## ScVCl6 (C2/c)
r²SCAN+U+rVV10 results
dNN(V–Cl): 2.39 Å
dNN(Sc–Cl): 2.48 Å

## ordered Zr₁.₅Ti₀.₅Rh (P4/mmm)
DFT-r2SCAN results
dNN(Zr–Rh): 2.82 Å
dNN(Zr–Ti): 2.96 Å

## tin ditelluride (P6₃mc)
r²SCAN+rVV10 results
dNN(Sn–Te): 2.96 Å

## SrInBi (Pnma)
r²SCAN+rVV10 results
In–In nearest-neighbor distance: 2.86 Å
dNN(In–Bi): 2.96 Å
dNN(Sr–Bi): 3.39 Å

## Cd2Fe2O7 (Fd-3m)
r²SCAN+U results
dNN(Fe–O): 1.87 Å
dNN(Cd–O): 2.13 Å

## C9H7Br2NO2 (Cc)
r²SCAN+rVV10 results
dNN(H–O): 0.98 Å
dNN(C–H): 1.08 Å
dNN(C–N): 1.15 Å
dNN(C–O): 1.34 Å
C–C nearest-neighbor distance: 1.39 Å
dNN(C–Br): 1.89 Å

## Y₃Mg₂VS₈ (R3̄m)
DFT-r2SCAN results
dNN(Mg–S): 2.42 Å
dNN(V–S): 2.53 Å
dNN(Y–S): 2.69 Å

## PrCoGe (P4/nmm)
DFT-r2SCAN results
dNN(Co–Ge): 2.49 Å
dNN(Pr–Co): 2.96 Å

## CaVBr₄ (C2/m)
r²SCAN+U+rVV10 results
dNN(V–Br): 2.66 Å
dNN(Ca–Br): 2.85 Å

## Zr₄IrZn (I422)
DFT-r2SCAN results
dNN(Ir–Zn): 2.67 Å
dNN(Zr–Ir): 2.84 Å

## CsAg₂P₂Se₆ (P1̄)
r²SCAN+rVV10 results
dNN(P–Se): 2.17 Å
dNN(Ag–Se): 2.59 Å
dNN(Cs–Se): 3.64 Å

## Sc₄Rh₃Pt (R3̄m)
DFT-r2SCAN results
dNN(Sc–Rh): 2.77 Å
dNN(Sc–Pt): 2.80 Å

## Na₂Cu₂HfSe₄ (C2/m)
DFT-r2SCAN results
dNN(Cu–Se): 2.42 Å
dNN(Hf–Se): 2.70 Å
dNN(Na–Se): 2.96 Å

## Rb₂PaIr₃O₁₂ (R3̄m)
DFT-r2SCAN results
dNN(Ir–O): 1.90 Å
dNN(Pa–O): 2.15 Å
dNN(Rb–O): 3.21 Å

## CaAg₄P₂ (Cmmm)
DFT-r2SCAN results
P–P nearest-neighbor distance: 2.22 Å
dNN(Ag–P): 2.62 Å
dNN(Ca–P): 3.12 Å

## Ti₃Co₂Ga₄ (C2/m)
DFT-r2SCAN results
dNN(Co–Ga): 2.36 Å
dNN(Ti–Ga): 2.67 Å

## La₆CoIn₂N (P1̄)
DFT-r2SCAN results
dNN(La–N): 2.50 Å
dNN(La–Co): 2.57 Å
dNN(La–In): 3.47 Å

## La₃YRh₈ (R3m)
DFT-r2SCAN results
Rh–Rh nearest-neighbor distance: 2.66 Å
dNN(La–Rh): 3.13 Å
dNN(Y–Rh): 3.13 Å

## ScNi₂Cu (P4/mmm)
DFT-r2SCAN results
dNN(Ni–Cu): 2.59 Å
dNN(Sc–Ni): 2.59 Å

## La₂MgPt₂Zn₃ (Cm)
DFT-r2SCAN results
dNN(Pt–Zn): 2.65 Å
dNN(Mg–Pt): 2.71 Å
dNN(La–Pt): 2.87 Å

## C₄H₂₂Cl₃O₁₀Pr (P1̄)
r²SCAN+rVV10 results
dNN(H–O): 0.97 Å
dNN(H–C): 1.09 Å
dNN(H–Cl): 2.02 Å
dNN(Pr–O): 2.46 Å

## K₄SrPu₃O₁₂ (R3̄)
r²SCAN+U results
dNN(Pu–O): 1.90 Å
dNN(Sr–O): 2.42 Å
dNN(K–O): 2.86 Å

## Mg₂Ag₆Zn₃ (C2/m)
DFT-r2SCAN results
dNN(Ag–Zn): 2.63 Å
dNN(Mg–Zn): 2.73 Å

## La₂MgCo₅B₂ (P4/mbm)
DFT-r2SCAN results
dNN(Co–B): 2.09 Å
dNN(La–B): 2.78 Å
dNN(Mg–Co): 2.88 Å